Computed values

When an ordered monolayer of the sulfonic acid C12H26O3S (R-SO3H → RSO3* + ½ H2, R = dodecyl) on pristine RuAl(110) (packing density 3.19 molecules/nm², 2 per supercell) is calculated with rev-vdW-DF2 (remark: this kind of calculation missed its lab check; r2SCAN+rVV10's magnetism here may be an artefact), the monolayer thickness (from the uncoated surface's top atom to the molecules', not counting H) is 12.1 Å.
When an ordered monolayer of the thiol C6HF5S (R-SH → RS* + H*, R = pentafluorophenyl, H* on a surface anion) on bare monoclinic HfO2(001) substrate (packing density 2.53 molecules/nm², 2 per supercell) is calculated with rev-vdW-DF2 (remark: this kind of calculation missed its lab check; includes a rearrangement of the surface), the monolayer thickness (from the uncoated surface's top atom to the molecules', not counting H) is 4.8 Å.